Calculated properties

- clean (111) surface of copper, surface Cu atom (bonded to 9 Cu, and to Si of the adsorbate; level with the adsorbate-free surface's top heavy atom; Cu-Cu 2.48 to 2.55 Å, Cu-adsorbate Si 2.73 Å) beside the adsorbed product of the step SiH2Cl2 → SiH2Cl* + Cl*, coverage 1.14 per nm²: r2SCAN ΔSCF on r2SCAN+rVV10 geometries (remark: its lab check passed, but had no case like this; the product may have lower forms) Fermi-referenced Cu 2p3/2 XPS binding energy calibrated to a single measured peak 932.62 eV, EB(Cu 2p3/2) − EB(substrate Cu 2p3/2) -0.18 eV, Cu 2p3/2 CLS in the initial-state approximation, relative to the substrate peak -0.34 eV, Cu 2p3/2 final-state shift vs. the substrate line 0.16 eV